- borosilicate glass with 4 B per 15 Si and one extra Zn atom, q = 0, average of the lowest-energy sites of the cells: HSE06 on r²SCAN geometries (remark: not checked against measurements; the glass is a bond-switching model) dissolution energy with respect to a free Zn atom 0.02 eV
- fluorosilicate glass (SiOF) with 7% F (modelled as Si36F8O68), one Ar atom, at one cell's lowest site, centred 3.35 Å from the nearest atom of the undisturbed glass, closest contact Ar to O 3.36 Å: r²SCAN on r²SCAN+rVV10 geometries (remark: not checked against measurements; the glass is a bond-switching model) solution energy E_sol (gas-phase reference, negative = bound) -0.09 eV
- TiRu (space group No. 221), H at a vacancy trap on the Ti sublattice, 2 Ru and 2 Ti around the H atom, energy to form the vacancy counted, H2 gas as the H source, removed Ti placed in a pure Ti reservoir: r²SCAN (remark: not checked against measurements) solution energy without ZPE correction 3.44 eV
- Ru interstitial in a-ZrO2, q = +2, midgap Fermi level, mean over the most stable site in each supercell: HSE06 on r²SCAN geometries (remark: not checked against measurements; a learned potential made the glass) dissolution energy with respect to a free Ru atom -4.55 eV
- Ta interstitial in a-TiSi, relaxation started from the biggest holes in the network, averaged over sites: r²SCAN (remark: not checked against measurements; a learned potential made the glass) solution energy referenced to bulk Ta -0.19 eV
- AlTiN2 (space group No. 141), tungsten substitutional on titanium, chemically ordered alloy: PBEsol on r²SCAN geometries (remark: not checked against measurements) solution energy of W relative to bulk W and bulk Ti 3.12 eV
- platinum dialuminide (PtAl2) (space group No. 225), O at a vacancy trap on the Pt sublattice, O adjacent to 3 Al, relative to the defect-free crystal and gas-phase O2, pure Pt as reservoir for the removed Pt: PBEsol on rescaled r²SCAN geometries (remark: not checked against measurements) solution energy without ZPE correction -0.29 eV, solution energy E_sol with r²SCAN ZPE -0.27 eV
- scandium trialuminide (Al3Sc) (space group No. 221), hafnium substitutional on scandium: RPBE on r²SCAN geometries (remark: not checked against measurements) solution energy of Hf relative to bulk Hf and bulk Sc 0.22 eV
- hydrogenated amorphous carbon (a-C:H, 36 at.% H, C96H54 cell), one N2 molecule, lowest-energy site in one cell, centered 2.67 Å from the nearest atom of the pristine glass, shortest contact N–H 2.53 Å: r²SCAN on r²SCAN+rVV10 geometries (remark: not checked against measurements; the glass is a bond-switching model; for the intact gas, which may also react with the glass) solution energy E_sol (gas-phase reference, negative = bound) -0.05 eV
- an extra Mo atom in organosilicate glass (SiCOH) with one methyl group to three Si, charge +1, Fermi level at mid-gap, mean over cells' lowest sites: DD-PBE0 on r²SCAN geometries (remark: not checked against measurements; the glass is a bond-switching model) dissolution energy with respect to a free Mo atom -1.58 eV
- TiAl3 (space group I4/mmm), Pd on Al's site, the lowest of the inequivalent sites, rich limits set by the pure elements or spontaneous vacancies, ignoring other compounds: PBEsol on r²SCAN geometries (remark: not checked against measurements) solution energy of Pd under Ti-rich conditions, relative to bulk Pd -0.79 eV, solution energy of Pd under Al-rich conditions, relative to bulk Pd -0.25 eV
- porous carbon-doped oxide (SiCOH) with a methyl-to-silicon ratio of 2:3 (Si27C18O45H54 supercell), one Cl2 molecule, lowest-energy site in one cell, centered 2.5 Å from the nearest atom of the pristine glass, shortest contact Cl–H 2.86 Å: PBE0-D3(BJ) on r²SCAN+rVV10 geometries (remark: not checked against measurements; the glass is a bond-switching model; for the intact gas, which may also react with the glass) solution energy E_sol (gas-phase reference, negative = bound) -0.46 eV
- an extra Sb atom in amorphous Al2O3, charge +3, Fermi level at mid-gap, mean over cells' lowest sites: r²SCAN (remark: not checked against measurements; a learned potential made the glass) solution energy referenced to bulk Sb 3.79 eV, dissolution energy with respect to a free Sb atom 1.25 eV
- AlSc (space group No. 221), hydrogen at an interstitial site, ground-state configuration, H adjacent to 2 Al and 4 Sc, H2 gas as the H reservoir: RPBE on rescaled r²SCAN geometries (remark: not checked against measurements) solution energy without ZPE correction 0.39 eV, solution energy E_sol with r²SCAN ZPE 0.40 eV
- an extra Bi atom in amorphous Al2O3, charge +3, Fermi level at mid-gap, mean over cells' lowest sites: r²SCAN (remark: not checked against measurements; a learned potential made the glass; the glass settled further in some cells) solution energy referenced to bulk Bi 3.66 eV, dissolution energy with respect to a free Bi atom 1.38 eV
- Mo interstitial in a-GeO2, q = +1, midgap Fermi level, mean over the most stable site in each supercell: r²SCAN+rVV10 on r²SCAN geometries (remark: not checked against measurements; a learned potential made the glass) solution energy referenced to bulk Mo -0.82 eV, dissolution energy with respect to a free Mo atom -6.81 eV
- organosilicate glass (SiCOH) with 25% of its bridges as Si-CH2-Si (Si32C16O48H32 model), one HCl molecule, lowest-energy site in one cell, centered 3.13 Å from the nearest atom of the pristine glass, shortest contact H–O 1.82 Å: r²SCAN+rVV10 (remark: not checked against measurements; the glass is a bond-switching model) solution energy E_sol (gas-phase reference, negative = bound) -0.50 eV, zero-point vibrational energy (ZPVE) correction to the solution energy 0.05 eV
- sp²-bonded amorphous BN, one Cl2 molecule, lowest-energy site in one cell, centered 2.63 Å from the nearest atom of the pristine glass, shortest contact Cl–N 2.25 Å: r²SCAN on r²SCAN+rVV10 geometries (remark: not checked against measurements; the glass is a bond-switching model; for the intact gas, which may also react with the glass) solution energy E_sol (gas-phase reference, negative = bound) 0.60 eV
- titanium(III) nitride (TiN) (space group No. 225), nickel substitutional on nitrogen: optB86b-vdW on r²SCAN geometries (remark: not checked against measurements) heat of solution of nickel (references: bulk Ni, N2) 5.32 eV
- copper (Cu) (space group No. 225), He bound to a monovacancy, He coordinated by 12 Cu, vacancy formation energy included, referenced to He gas: r²SCAN (remark: not checked against measurements) solution energy without ZPE correction 2.73 eV, ZPE-corrected solution energy 2.80 eV
- one In interstitial in FSG (SiOF) with 7% F, q = 0, average of the lowest-energy sites of the cells: DD-PBE0 on r²SCAN geometries (remark: not checked against measurements; the glass is a bond-switching model) dissolution energy with respect to a free In atom 0.13 eV
- an extra Ag atom in amorphous Ta50Si20N30, relaxed from the largest voids, mean over sites: PBEsol on r²SCAN geometries (remark: not checked against measurements; a learned potential made the glass; the glass settled further at some sites) solution energy referenced to bulk Ag 1.02 eV
- Co interstitial in a-Si3N4, q = +2, midgap Fermi level, mean over the most stable site in each supercell: r²SCAN+rVV10 on r²SCAN geometries (remark: not checked against measurements; a learned potential made the glass; the guest binds to a flaw of the glass in some cells) solution energy referenced to bulk Co 2.34 eV, dissolution energy with respect to a free Co atom -2.55 eV
- AlTi2C (space group No. 194), cobalt substitutional on titanium: r²SCAN (remark: not checked against measurements) solution energy of Co relative to bulk Co and bulk Ti 2.56 eV
- AlTi2N (space group No. 194), copper substitutional on nitrogen: r²SCAN (remark: not checked against measurements) heat of solution of copper (references: bulk Cu, N2) 7.65 eV
- Rh (space group Fm-3m), F trapped at a vacancy, F next to 9 Rh, including the vacancy's formation, F taken from F2 gas: r²SCAN+rVV10 on rescaled r²SCAN geometries (remark: not checked against measurements) solution energy without ZPE correction 0.98 eV, solution energy E_sol with r²SCAN ZPE 0.97 eV
- ruthenium monoaluminide (RuAl) (space group No. 221), molybdenum substitutional on ruthenium, element-rich limits at μ_i = μ_i(pure element) or where a vacancy formation energy reaches zero, other compounds neglected: r²SCAN (remark: not checked against measurements) solution energy of Mo under Ru-rich conditions, relative to bulk Mo 1.20 eV, solution energy of Mo under Al-rich conditions, relative to bulk Mo -0.22 eV
- Ta4N3 (space group I4/mmm), Cu on N's site, an ordered alloy, the lowest of the inequivalent sites, rich limits set by the pure elements or spontaneous vacancies, ignoring other compounds: r²SCAN (remark: not checked against measurements) solution energy of Cu under Ta-rich conditions, relative to bulk Cu 3.65 eV, solution energy of Cu under N-rich conditions, relative to bulk Cu 4.02 eV
- interstitial Mg atom in amorphous hydrogenated silicon carbonitride, a-SiCN:H, containing 39 at.% H, q = +1, midgap Fermi level, mean over the most stable site in each supercell: HSE06 on r²SCAN geometries (remark: not checked against measurements; the glass is a bond-switching model; charge or spin leaves the guest in some cells; the glass settled further in some cells) dissolution energy with respect to a free Mg atom -0.29 eV
- Ir interstitial in a-HfSiO4, q = +1, midgap Fermi level, mean over the most stable site in each supercell: DD-PBE0 on r²SCAN geometries (remark: not checked against measurements; a learned potential made the glass) dissolution energy with respect to a free Ir atom -3.23 eV
- an extra Ni atom in amorphous Ni50Zr50, relaxed from the largest voids, mean over sites: RPBE on r²SCAN geometries (remark: not checked against measurements; a learned potential made the glass) solution energy referenced to bulk Ni -0.43 eV
- TiSi2 (space group Fddd), Au on Ti's site: RPBE on r²SCAN geometries (remark: not checked against measurements) solution energy of Au relative to bulk Au and bulk Ti 2.94 eV